## silicon, Ru_{i}, charge +1, spin 1/2, about D2d symmetry, nucleus: Si with 4 Si at 2.33 to 2.40 Å and 1 Ru at 2.44 Å, 2.44 Å from the atom with the most spin, mean of 4 alike
PBEsol on HSE06 geometries results
remark: the isotropic part lacks core polarization
isotropic hyperfine constant a(²⁹Si): -6.75 MHz
²⁹Si anisotropic HFCC A_aniso (A∥ = A_iso + 2A_aniso): -7.61 MHz